{"formula": "Sr2Hf3O8", "sg": "C2/m", "case": "interstitial O, in the growth that favours it most", "xc": "r2SCAN with HSE06 band edges", "formation energy with Fermi level at valence band top (charge +2) [eV]": 0.30, "formation energy with Fermi level at valence band top (charge +1) [eV]": 0.88}
{"formula": "alpha-USrO4", "xc": "r²SCAN", "hole polaron mass [m_e]": 3.2}
{"formula": "Bi4AgF13", "sg": "I-4", "case": "substitutional Zr impurity at the Bi site, in the growth that favours it most", "xc": "r2SCAN with HSE06 band edges", "formation energy with Fermi level in mid gap [eV]": 1.16}
{"formula": "cubic Laves phase Cu2Mg", "measured": "bulk modulus = 88 GPa (single crystal, 300 K, adiabatic, from single-crystal elastic constants)", "xc": "r²SCAN", "bulk modulus [GPa]": 102}
{"formula": "ZnIn2Se2S2", "sg": "P1", "xc": "r2SCAN+rVV10", "rms displacement along one axis at 0 K (Zn) [Å]": 0.050, "rms displacement along one axis at 0 K (In) [Å]": 0.042, "rms displacement along one axis at 0 K (Se) [Å]": 0.044, "rms displacement along one axis at 0 K (S) [Å]": 0.053}
{"formula": "Ti6Li2O13", "sg": "C2/m", "case": "substitutional Al impurity at the Ti site, site 4i at 0.23 0 0.77", "xc": "r2SCAN with HSE06 band edges", "remark": "further charges may be stable", "unpaired electrons (charge -1)": 0.00}
{"formula": "TiLu2O5", "sg": "Pnma", "case": "neutral Ti vacancy, Ti-rich", "xc": "r²SCAN", "unrelaxed formation energy [eV]": 16.14, "change of net moment [μB]": 2}
{"formula": "InPt2Np2", "sg": "P4/mbm", "xc": "r²SCAN", "field gradient Vzz (Pt) [×10²¹ V/m²]": 25.8, "field gradient's asymmetry (Pt)": 0.45}
{"formula": "Ca3IrCu", "sg": "Pmmn", "xc": "r²SCAN", "field gradient Vzz (Ir) [×10²¹ V/m²]": 11.9, "field gradient's asymmetry (Ir)": 0.44, "quadrupole coupling size (Ir) [MHz]": 234, "highest NQR line (Ir) [MHz]": 121}
{"formula": "C13H8AgF3N2O3S2", "sg": "P-1", "case": "substitutional Cl impurity at the F site, site 2i at 0.33 0.92 0.91, in equilibrium with the phases into which the crystal would decompose", "xc": "r2SCAN+rVV10 with HSE06 band edges", "formation energy with Fermi level at valence band top (charge 0) [eV]": 0.58}
{"formula": "Mg2PdAu", "sg": "P4/mmm", "xc": "r²SCAN", "field gradient Vzz (Au) [×10²¹ V/m²]": 9.12, "field gradient's asymmetry (Au)": 0.00, "quadrupole coupling size (Au) [MHz]": 121, "highest NQR line (Au) [MHz]": 60.3}
{"formula": "CePb2LiSe4", "sg": "P2/m", "xc": "r2SCAN+rVV10", "cohesive energy [eV/atom]": 4.13, "density [g/cm³]": 6.68}